First-principles data

Within HSE06 on r²SCAN geometries, F-43m AlP with [S_P] = 1.5×10²¹ cm⁻³ (6.25% of P sites) (periodic array of neutral dopants, at the undoped r2SCAN lattice, no spin-orbit coupling) (remark: not checked against measurements) is found to have a shift of the valence band edge on doping (aligned at the host's cores) of -0.114 eV, a spectral weight kept by the valence band edge of 95 %, a share of the valence band edge on S of 1.7 %, a shift of the conduction band edge on doping (aligned at the host's cores) of -0.110 eV, a spectral weight kept by the conduction band edge of 99 % and a share of the conduction band edge on S of 3.7 %.
substitutionally doped 2H-MoSe₂ (P63/mmc, Sb on Se, site fraction 6.25%, N_Sb = 2.0×10²¹ cm⁻³) (bulk layered crystal, periodic array of neutral dopants, at the undoped r2SCAN+rVV10 lattice, no spin-orbit coupling) was studied in LAK on r²SCAN+rVV10 geometries (remark: not checked against measurements), where its shift of the valence band edge on doping (aligned at the host's cores) equals 0.154 eV, its spectral weight kept by the valence band edge equals 93 %, its share of the valence band edge on Sb equals 7.5 %, its spin splitting of the valence band edge (minority minus majority) equals 0.046 eV, its shift of the conduction band edge on doping (aligned at the host's cores) equals 0.038 eV and its spectral weight kept by the conduction band edge equals 95 %.
2H-MoTe2 (P63/mmc) with Re on 2% of the Mo sites (2.6×10²⁰ cm⁻³) (bulk layered crystal, periodic array of neutral dopants, at the undoped r2SCAN+rVV10 lattice, site symmetry mm2, no spin-orbit coupling) was studied in r²SCAN on r²SCAN+rVV10 geometries (remark: not checked against measurements; another form is close in energy, and other methods may prefer it), where its shift of the valence band edge on doping (aligned at the host's cores) equals -0.011 eV, its spectral weight kept by the valence band edge equals 99 %, its share of the valence band edge on Re equals 1.6 %, its spin splitting of the valence band edge (minority minus majority) equals 0.015 eV, its shift of the conduction band edge on doping (aligned at the host's cores) equals -0.003 eV and its spectral weight kept by the conduction band edge equals 94 %.
Within LAK on r²SCAN geometries, cerium-doped c-SrTiO₃ (Pm-3m) (Ce on 6.25% of Ti sites, 1.0×10²¹ Ce atoms per cm³) (periodic array of neutral dopants, at the undoped r2SCAN lattice, no spin-orbit coupling) (remark: not checked against measurements; forms that distort the whole host were lower) is found to have a shift of the valence band edge on doping (aligned at the host's cores) of -0.039 eV, a spectral weight kept by the valence band edge of 99 %, a share of the valence band edge on Ce of 0.0 %, a shift of the conduction band edge on doping (aligned at the host's cores) of 0.058 eV, a spectral weight kept by the conduction band edge of 76 % and a share of the conduction band edge on Ce of 0.2 %.
Within LAK on r²SCAN geometries, heavily doped GaP (F-43m) with 1.56% substitution of Ga by Ge ([Ge] = 3.9×10²⁰ cm⁻³) (periodic array of neutral dopants, at the undoped r2SCAN lattice, no spin-orbit coupling) (remark: not checked against measurements; its carriers are neither clearly free nor bound) is found to have a shift of the valence band edge on doping (aligned at the host's cores) of -0.017 eV, a spectral weight kept by the valence band edge of 100 %, a share of the valence band edge on Ge of 0.2 % and a spin splitting of the valence band edge (minority minus majority) of 0.001 eV.
R3m InGaZnO₄ with 11.1% of the Ga atoms replaced by Mn (1.4×10²¹ cm⁻³) (crystal with Ga and Zn in separate layers, periodic array of neutral dopants, at the undoped r2SCAN lattice, no spin-orbit coupling) was studied in TASK on r²SCAN geometries (remark: not checked against measurements), where its shift of the valence band edge on doping (aligned at the host's cores) equals 0.032 eV, its spectral weight kept by the valence band edge equals 75 %, its share of the valence band edge on Mn equals 7.8 %, its spin splitting of the valence band edge (minority minus majority) equals -0.120 eV, its shift of the conduction band edge on doping (aligned at the host's cores) equals 0.112 eV and its spectral weight kept by the conduction band edge equals 97 %.
Si3Ge (P-4m2) with V on 6.25% of the Ge sites (7.5×10²⁰ cm⁻³) (ordered alloy, periodic array of neutral dopants, at the undoped r2SCAN lattice, no spin-orbit coupling) was studied in HSE06 on r²SCAN geometries (remark: not checked against measurements), where its shift of the valence band edge on doping (aligned at the host's cores) equals -0.173 eV, its spectral weight kept by the valence band edge equals 79 %, its share of the valence band edge on V equals 9.8 % and its spin splitting of the valence band edge (minority minus majority) equals 0.139 eV.
Ge (Fd-3m) doped with 0.781 at.% substitutional V (3.4×10²⁰ cm⁻³) (periodic array of neutral dopants, at the undoped r2SCAN lattice, no spin-orbit coupling, conduction band edge taken at L) was studied in r2SCAN (remark: not checked against measurements), where its shift of the valence band edge on doping (aligned at the host's cores) equals -0.046 eV, its spectral weight kept by the valence band edge equals 91 %, its share of the valence band edge on V equals 4.9 %, its spin splitting of the valence band edge (minority minus majority) equals 0.056 eV, its shift of the conduction band edge on doping (aligned at the host's cores) equals 0.044 eV and its spectral weight kept by the conduction band edge equals 93 %.